First-principles data

Calculations on the polar Pca2₁ phase of HfO2 with 6.25 cat.% Sr and compensating vacancies on 3.12% of O sites (ε = 0% (biaxial), (111) film, Hf30Sr2O62 SQS supercell, uniform P reversal, spacer and polar layers trading places) with r2SCAN+rVV10 (remark: this method missed its lab check; real films switch at far lower fields) yield an intrinsic coercive field from the path's steepest slope (forward) of 8.2 MV/cm and an intrinsic coercive field from the path's steepest slope (backward) of 4.1 MV/cm.
Calculations on wurtzite GaN co-doped with Zn (8.33% of cation sites) and Zr (8.33% of cation sites) (biaxially strained (+2%) (0001) film, single Ga40Zn4Zr4N48 SQS, coherent polarization reversal through the layered hexagonal phase) with PBEsol (remark: the same calculation in r2SCAN+rVV10 missed its lab check; real films switch at far lower fields) yield an intrinsic coercive field from the path's steepest slope (forward) of 28.2 MV/cm and an intrinsic coercive field from the path's steepest slope (backward) of 28.4 MV/cm.
Calculations on wurtzite AlN with Y on 33.3% of the cation sites ((0001) film at 0% biaxial strain, one quasi-random Al32Y16N48 cell, uniform polarization reversal through the layered hexagonal structure) with PBEsol (remark: the same calculation in r2SCAN+rVV10 missed its lab check; real films switch at far lower fields) yield an intrinsic coercive field from the path's steepest slope (forward) of 26.8 MV/cm and an intrinsic coercive field from the path's steepest slope (backward) of 27.1 MV/cm.
With PBEsol, we obtain for Pca2₁ ZrO2 with 6.25% Sn on the cation sites (film orientation (111), biaxial strain +2%, one Zr30Sn2O64 SQS, switching path: uniform, via Pbcm, oxygen through the cation planes) (remark: the same calculation in r2SCAN+rVV10 missed its lab check; real films switch at far lower fields) an intrinsic coercive field from the path's steepest slope (forward) of 14.4 MV/cm and an intrinsic coercive field from the path's steepest slope (backward) of 14.9 MV/cm.
With r2SCAN, we obtain for Pca2₁ Hf0.5Zr0.5O2 with 12.5% Ti on the cation sites (ε = 0% (biaxial), (111) film, Hf14Zr14Ti4O64 SQS supercell, uniform P reversal, spacer and polar layers trading places) (remark: the same calculation in r2SCAN+rVV10 missed its lab check; another path to the same state is lower; real films switch at far lower fields) an intrinsic coercive field from the path's steepest slope (forward) of 5.9 MV/cm and an intrinsic coercive field from the path's steepest slope (backward) of 7.5 MV/cm.
With r2SCAN+rVV10, we obtain for polar orthorhombic (Pca21) Hf0.5Zr0.5O2 with Sn on 6.25% of the cation sites ((111) film at 0% biaxial strain, one quasi-random Hf15Zr15Sn2O64 cell, uniform polarization reversal through the tetragonal structure) (remark: this method missed its lab check; real films switch at far lower fields) an intrinsic coercive field from the path's steepest slope (forward) of 14.3 MV/cm and an intrinsic coercive field from the path's steepest slope (backward) of 14.5 MV/cm.
Calculations on the polar Pca2₁ phase of Hf0.5Zr0.5O2 with 6.25 cat.% Mg and compensating vacancies on 3.12% of O sites (film orientation (111), biaxial strain +2%, one Hf15Zr15Mg2O62 SQS, switching path: uniform, via Pbcm, oxygen through the cation planes) with r2SCAN (remark: the same calculation in r2SCAN+rVV10 missed its lab check; real films switch at far lower fields) yield an intrinsic coercive field from the path's steepest slope (forward) of 22.0 MV/cm and an intrinsic coercive field from the path's steepest slope (backward) of 16.3 MV/cm.
Calculations on ZrO2 in the polar orthorhombic (Pca2₁) phase with anion-site N (3.12%) and compensating vacancies on 1.56% of the O sites ((001) film, +2% biaxial, Zr32O61N2 cell, uniform reversal (polar and spacer layers interchange)) with LDA (remark: the same calculation in r2SCAN+rVV10 missed its lab check; real films switch at far lower fields) yield an intrinsic coercive field from the path's steepest slope (forward) of 30.2 MV/cm and an intrinsic coercive field from the path's steepest slope (backward) of 27.6 MV/cm.
With LDA, we obtain for wurtzite AlN with Y on 8.33% of the cation sites, with the dopants filling adjacent basal planes in turn (stress-free, Al44Y4N48 cell, uniform polarization reversal through the layered hexagonal structure) (remark: the same calculation in r2SCAN+rVV10 missed its lab check; real films switch at far lower fields) an intrinsic coercive field from the path's steepest slope (forward) of 25.7 MV/cm and an intrinsic coercive field from the path's steepest slope (backward) of 25.7 MV/cm.
With r2SCAN+rVV10, we obtain for the polar Pca2₁ phase of HfO2 with 6.25 cat.% Sc and compensating vacancies on 1.56% of O sites (film orientation (001), biaxial strain +3%, one Hf30Sc2O63 SQS, switching path: uniform, via Pbcm, oxygen through the cation planes) (remark: this method missed its lab check; real films switch at far lower fields) an intrinsic coercive field from the path's steepest slope (forward) of 17.1 MV/cm and an intrinsic coercive field from the path's steepest slope (backward) of 16.9 MV/cm.
With r2SCAN+rVV10, we obtain for wurtzite AlN co-doped with Be (25% of cation sites) and Sn (25% of cation sites) (unstressed, one Al24Be12Sn12N48 SQS, uniform polarity inversion across the flat-layer hexagonal state) (remark: this method missed its lab check; real films switch at far lower fields) an intrinsic coercive field from the path's steepest slope (forward) of 26.7 MV/cm and an intrinsic coercive field from the path's steepest slope (backward) of 26.0 MV/cm.